{"compound": "bare NiSi(010) surface, indexed in Pnma with b as the shortest axis", "system": "MoO2Cl2 adsorbed on a full inhibitor layer of butanethiol (bound by BuSH → C4H9S* + H*; 4.4 per nm²), less one molecule per cell,, A = 1.13 nm² per cell", "method": "r2SCAN+rVV10", "remark": "not checked against measurements; it binds more strongly between the inhibitors; the reference layer relaxed to a lower form; the slab has a lower form", "molecular adsorption energy (negative if bound) [eV]": -0.69}
{"compound": "methylated amorphous SiO2 (a model of SiOCH), with 2.8 Si-CH3 and 1.4 OH per nm², carrying the product of O-H* + CoCp2 → O-Co(C5H5)* + CpH", "system": "H2 adsorbed, A = 1.45 nm² per cell", "method": "HSE06-D3(BJ)//r2SCAN+rVV10", "remark": "not checked against measurements; one patch of a glass that a learned potential made; the precursor's own reaction is doubtful; the slab may have a lower form", "molecular adsorption energy (negative if bound) [eV]": 0.18}
{"compound": "bare Ru(0001) slab", "system": "dicobalt hexacarbonyl tert-butylacetylene adsorbed on a full inhibitor layer of aniline (bound by aniline → C6H6N* + ½ H2; 1.9 per nm²), less one molecule per cell,, A = 1.57 nm² per cell", "method": "rev-vdW-DF2//r2SCAN+rVV10", "remark": "not checked against measurements", "molecular adsorption energy (negative if bound) [eV]": -6.54}
{"compound": "bare cubic TaN(100), distorted", "system": "MoO2Cl2 adsorbed on a full inhibitor layer of aniline (bound by aniline → C6H6N* + ½ H2; 3.9 per nm²), less one molecule per cell,, A = 1.54 nm² per cell", "method": "r2SCAN+rVV10", "remark": "not checked against measurements; its electronic state is in doubt; the ideal slab's distortion is peculiar to this cell", "molecular adsorption energy (negative if bound) [eV]": -6.05}
{"compound": "clean (111) face of CoSi₂ exposing a Si-Co-Si triple layer", "system": "aniline adsorbed, A = 1.10 nm² per cell", "method": "r2SCAN+rVV10", "remark": "not checked against measurements", "molecular adsorption energy (negative if bound) [eV]": -1.30}
{"compound": "W(110), with half a layer of O in threefold hollows (2×1)", "system": "Mo(CO)6 adsorbed, 1.13 nm² cell", "method": "rev-vdW-DF2//r2SCAN+rVV10", "remark": "not checked against measurements; a bond of the adsorbed molecule is much longer than in the gas", "molecular adsorption energy (negative if bound) [eV]": -0.73}
{"compound": "bare Mo(110) slab", "system": "Mo(CO)6 adsorbed on a full inhibitor layer of acetic acid (bound by AcOH → C2H3O* + O* + ½ H2; 3.9 per nm²), A = 1.54 nm² per cell", "method": "optB88-vdW//r2SCAN+rVV10", "remark": "not checked against measurements", "molecular adsorption energy (negative if bound) [eV]": -0.69}
{"compound": "bare C54-TiSi2(001)", "system": "H2O adsorbed on a full inhibitor layer of butanethiol (bound by BuSH → C4H9S* + H*; 5.1 per nm²), 1.57 nm² cell", "method": "r2SCAN+rVV10", "remark": "this method missed its lab check on layers' densities and losses; the slab has a lower form", "molecular adsorption energy (negative if bound) [eV]": -0.24}
{"compound": "native oxide of Co metal (wurtzite CoO(0001) model, 5.7 bridging OH groups per nm²)", "system": "tricarbonyl(cycloheptatriene)molybdenum adsorbed, A = 1.40 nm² per cell", "method": "optB88-vdW//r2SCAN+rVV10", "remark": "not checked against measurements; includes a rearrangement of the surface; the adsorbed molecule has a nearly broken bond; this method nearly closes the oxide's gap", "molecular adsorption energy (negative if bound) [eV]": -1.44}
{"compound": "amorphous MoO3 with 4.1 OH per nm² (a model of molybdenum's native oxide)", "system": "MoCl5 adsorbed on a full inhibitor layer of acetic acid (bound by AcOH + OH* → C2H3O2* + H2O; 4.1 per nm²), less one molecule per cell,, 1.46 nm² cell", "method": "optB88-vdW//r2SCAN+rVV10", "remark": "not checked against measurements; a structure isn't fully relaxed; one patch of a glass that a learned potential made; the reference layer relaxed to a lower form", "molecular adsorption energy (negative if bound) [eV]": -1.10}
{"compound": "clean TiN(100)", "system": "Si2Cl6 adsorbed on a full inhibitor layer of aniline (bound by aniline → C6H6N* + ½ H2; 4.5 per nm²), A = 1.78 nm² per cell", "method": "rev-vdW-DF2//r2SCAN+rVV10", "remark": "not checked against measurements; its electronic state is in doubt", "molecular adsorption energy (negative if bound) [eV]": -0.36}
{"compound": "bare Cu(111)", "system": "H2 adsorbed on a full inhibitor layer of CF3COOH (bound by CF3COOH → C2O2F3* + ½ H2; 6.1 per nm²), 1.48 nm² cell", "method": "rev-vdW-DF2//r2SCAN+rVV10", "remark": "r2SCAN+rVV10 missed its lab check on layers' densities and losses", "molecular adsorption energy (negative if bound) [eV]": 0.11}
{"compound": "amorphous Al₂O₃ with 7.2 OH/nm²", "system": "bis(acetylacetonato)dioxomolybdenum adsorbed on a full inhibitor layer of aniline (bound by aniline + OH* → C6H6N* + H2O; 4.5 per nm²), less one molecule per cell,, A = 1.11 nm² per cell", "method": "HSE06-D3(BJ)//r2SCAN+rVV10", "remark": "not checked against measurements; crowded by its periodic images; one patch of a glass that a learned potential made; the slab has a lower form", "molecular adsorption energy (negative if bound) [eV]": -0.95}
{"compound": "a-Ta₂O₅ (4.7 OH/nm²) bearing O-Ru(EtCp)* formed by O-H* + Ru(EtCp)(dmpd) → O-Ru(EtCp)* + Hdmpd", "system": "H2 adsorbed, A = 1.27 nm² per cell", "method": "optB88-vdW//r2SCAN+rVV10", "remark": "not checked against measurements; a bond of the adsorbed molecule is much longer than in the gas; one patch of a glass that a learned potential made; the precursor's own reaction is doubtful; the slab has a lower form", "molecular adsorption energy (negative if bound) [eV]": -0.37}
{"compound": "bare tetragonal W₂N(001), β-Mo₂N-type", "system": "MoCl5 adsorbed, A = 1.46 nm² per cell", "method": "optB88-vdW//r2SCAN+rVV10", "remark": "not checked against measurements; its electronic state is in doubt; the slab has a lower form", "molecular adsorption energy (negative if bound) [eV]": -7.12}
{"compound": "bare Co(0001) slab", "system": "bis(ethylbenzene)molybdenum adsorbed, A = 1.47 nm² per cell", "method": "r2SCAN+rVV10", "remark": "a structure isn't fully relaxed; the adsorbed molecule has a nearly broken bond", "molecular adsorption energy (negative if bound) [eV]": -2.00}
{"compound": "disordered RuO2 layer on Ru(0001), with 3.8 OH per nm² (a model of ruthenium's native oxide), carrying the product of O-H* + MoOF4 → O-MoOF3* + HF", "system": "H2 adsorbed, A = 1.57 nm² per cell", "method": "rev-vdW-DF2//r2SCAN+rVV10", "remark": "not checked against measurements; its electronic state is in doubt; one patch of a glass that a learned potential made", "molecular adsorption energy (negative if bound) [eV]": -0.08}
{"compound": "hydroxylated monoclinic ZrO2(-111), with 4.5 bridging OH per nm², carrying the product of O-H* + Ru(cymene)(chd) → O-Ru(cymene)(chd·H)*", "system": "H2 adsorbed, 1.33 nm² cell", "method": "r2SCAN+rVV10", "remark": "not checked against measurements", "molecular adsorption energy (negative if bound) [eV]": -0.13}
{"compound": "bare Pt(111) slab", "system": "(2,4-dimethylpentadienyl)(ethylcyclopentadienyl)ruthenium adsorbed, A = 1.07 nm² per cell", "method": "r2SCAN+rVV10", "remark": "its electronic state is in doubt; the adsorbed molecule has a nearly broken bond", "molecular adsorption energy (negative if bound) [eV]": -3.24}
{"compound": "(1̄11) facet of monoclinic HfO₂ bearing 2.3 terminal and 2.3 bridging hydroxyl (OH) groups per square nanometer", "system": "MoF6 adsorbed, A = 1.31 nm² per cell", "method": "rev-vdW-DF2//r2SCAN+rVV10", "remark": "not checked against measurements; includes a rearrangement of the surface; the adsorbed molecule has a nearly broken bond; the reference surface relaxed to a lower form", "molecular adsorption energy (negative if bound) [eV]": -2.01}
{"compound": "(0001) face of beta-Si₃N₄ carrying 6.0 silicon-hydrogen bonds and 6.0 NH groups per square nanometre", "system": "bis(cyclopentadienyl)ruthenium adsorbed, A = 1.50 nm² per cell", "method": "optB88-vdW//r2SCAN+rVV10", "remark": "not checked against measurements", "molecular adsorption energy (negative if bound) [eV]": -0.73}
{"compound": "amorphous TiO2 with 4.1 OH per nm²", "system": "TiCl4 adsorbed on a full inhibitor layer of acetylacetone (enol) (bound by Hacac + OH* → C5H7O2* + H2O; 2.0 per nm²), 1.46 nm² cell", "method": "HSE06-D3(BJ)//r2SCAN+rVV10", "remark": "not checked against measurements; one patch of a glass that a learned potential made", "molecular adsorption energy (negative if bound) [eV]": -1.44}
{"compound": "Si(100)-(2×1), with one H on each dimer atom, carrying the product of Mo(PhEt)2 → Mo(PhEt)* + PhEt (with further changes of bonds)", "system": "H2 adsorbed, A = 1.18 nm² per cell", "method": "r2SCAN+rVV10", "remark": "not checked against measurements; the precursor's own reaction is doubtful", "molecular adsorption energy (negative if bound) [eV]": -0.06}